Computed values

HSE06 on r²SCAN geometries run on reduced-density amorphous InGaZnO4 (ρ = 5.53 g cm⁻³), O atom (bonded to 3 In; 3.28 Å from the defect) at interstitial H (charge +1; as a hydroxyl; nearest metals Zn at 2.5 Å, Zn at 2.5 Å, In at 2.8 Å, Zn at 3.4 Å and In at 3.5 Å) (remark: such values missed their lab check; a learned potential made the glass) finished: electric quadrupole coupling constant C_Q of the O-17 nucleus = 3.90 MHz